Calculated properties

GaP (F-43m) with a substitutional zinc concentration of 1.5×10²¹ cm⁻³ (6.25% of the gallium sublattice), periodically repeated neutral impurity with -43m point symmetry, at the pure host's r2SCAN lattice constants by DFT-r2SCAN (remark: not checked against measurements) → mean nearest-neighbour distance of zinc 2.351 Å, displacement of the Zn atom from its ideal lattice site 0.00 Å, average first-nearest-neighbor (1NN) distance at the host site prior to substitution 2.361 Å